First-principles data

ZrVAg in P4/nmm | PET-OMat-S (machine-learned potential) | elastic constant C44 26.99 GPa | Poisson's ratio (Hill average) 0.380 | longitudinal speed of sound in a polycrystal 4.197 km/s | transverse speed of sound in a polycrystal 1.848 km/s | elastic Debye temperature 236.5 K
Mo2V2S7Se in P3m1, no. 156, neutral v(Mo) (site 2 of 2), 36 atoms per supercell, pure elements as reference | rVV10 | formation energy 5.6 eV
Au3Sb2 (11-20) in R-3m, no. 166, film 4.0 angstroms in thickness | PBEsol | density of states within about 0.2 eV of the Fermi level 0.476 states/eV per atom
Co2ZnSi in P4/mmm | HSE06 | theoretical band gap 0.0 eV
BaCaZn (110) in P4/nmm, no. 129, film 10.9 angstroms in thickness | HSE12s | theoretical band gap 0.0 eV
PbSn2HgSe4 in P2/m, no. 10 | r2SCAN | density of states within about 0.4 eV of the Fermi level 0.284 states/eV per atom
LaPdBi2 in C2/m, no. 12, Sn(Bi) (4-fold site), substitution level 1/16 | BEEF-vdW (remark: doubtful: it includes the strain energy of another functional's geometry) | substitution energy -0.2 eV
NiGeP3 in Cc, (010) surface, 15.8 Å film | HSE06 | density of states within about 0.2 eV of the Fermi level 0.212 states/eV per atom
Y3RhGa3Sn2 (10-10) in P-62m, no. 189, film 18.6 angstroms in thickness | r2SCAN | theoretical band gap 0.0 eV
LaPd4Zn8 in Cm | r2SCAN | lattice constant a 10.35 Å | lattice constant b 8.780 Å | lattice constant c 10.32 Å
BaSr8Ca4 (100) in I4/m, no. 87, film 22.1 angstroms in thickness | optB88-vdW | theoretical band gap 0.0 eV
WCrB (100) in Immm, no. 71, film 6.1 angstroms in thickness | PBEsol | surface energy 4.3 J/m2